[DFT (LDA)] B11 TiAg (P4/nmm), (101) facet, t_film = 13.5 Å (remark: doubtful: it includes the strain energy of another functional's geometry): surface energy per unit area = 2.01 J m⁻²